LDA gives an ultrathin sheet of In3Ga3Se4Te2 (Cm) (N = 2 layers) (remark: doubtful) an electron affinity of 4.59 eV.
HSE03 predicts that the (110) surface of HfTiO4 (Pmc21) (10.7 Å film) has an electron affinity of 3.87 eV.
PBE0@PBE gives rock-salt AgCl(0 0 1) surface (Fm-3m) (22.2 Å thick film) an electron affinity of 3.83 eV. Measurements on AgCl (Fm-3m) find an electron affinity of 3 eV.
LDA gives an ultrathin sheet of HPbOCl (C2/m) (number of layers: 1) an electron affinity of 2.98 eV.
PBE+D3(BJ) predicts that an ultrathin sheet of BeCl2 (P-3m1) (N = 2 layers) has an electron affinity of 1.70 eV.
PBE gives P substituting for C in a sheet of C (1 in 32) an electron affinity of 4.21 eV.
rVV10 predicts that a sheet of 1T-HfSe2 (P-3m1) (4 layers) has an electron affinity of 5.18 eV.
PBEsol gives the (11-20) surface of CuPt-ordered GaAlAs2 (R3m) (8.0 Å film) an electron affinity of 4.21 eV.